DFT results

| Crystal | Case | Method | Remark | Result |
|---|---|---|---|---|
| adsorbed layer of CN on Al-terminated RuAl(100) | 1.07 nm² surface supercell | rev-vdW-DF2 | not checked against measurements; the surface itself rearranges; at best metastable in rev-vdW-DF2; may be far too high, as forms that rebuild the surface were set aside | adlayer formation energy per adsorbate at 11.2 nm⁻², from CH₄(g), NH₃(g) and H₂(g) 2.66 eV |
| amorphous HfO₂/amorphous InGa₃Zn₂O₈ heterostructure | Ga atom (bonded to 5 O at 1.83 to 2.11 Å; 2.2 Å from the defect's centre; 2.5 Å into the amorphous InGa3Zn2O8 from the interface) at an O vacancy (charge +2; 2.5 Å into the amorphous InGa3Zn2O8 from the interface) in a stack | HSE06 ΔSCF | atoms' shifts narrowly missed their lab check; one small model of the interface; includes a wider rearrangement of the stack | XPS binding-energy shift of Ga 2p from the same atom's defect-free value 0.85 eV |
| the gas-phase dissociative electron attachment e⁻ + SiS → Si⁻ + S | - | r2SCAN-D4//ωB97X-D3(BJ) | not checked against measurements | thermochemical threshold E_th(0 K) 4.72 eV |
| the reaction Ru(C6H6)(chd)* → Ru(cyclo[CCHCHCHCHCH])(chd)* + H* on Ru/Si-terminated CsCl-type RuSi(110) | chd: 1,3-cyclohexadiene | harmonic transition-state theory on r2SCAN+rVV10//rev-vdW-DF2 | the same calculation in rev-vdW-DF2 missed its lab check on barriers; the barrier may be too low, as DFT didn't follow the whole path | log10(k_1/s⁻¹), forward step, T = 200 °C 8.0; log10(k_1/s⁻¹), forward step, T = 300 °C 8.7; log10(k_1/s⁻¹), forward step, T = 400 °C 9.3; log10 of the reverse rate constant in s⁻¹ at 300 °C, per site at unit coverages -4.1; base-10 logarithm of the reactive sticking coefficient at 300 °C -0.6 |